Calculated properties

Si(110), with one H on each top Si atom, then modified (added H: 9.6 per nm²), recoil ejection of SiH3 from the surface, kick along the outward normal to the group SiH3 as a whole, which has 1 Si-Si bond to the surface and whose Si lies 2.44 Å below the highest atom, 1.25 nm² cell at 0 K by PBEsol on r²SCAN geometries (remark: the same calculation in r2SCAN missed its lab check on differences between elements' cohesive energies) → E_removal (neutral SiH3 to infinite separation, unrelaxed) 3.39 eV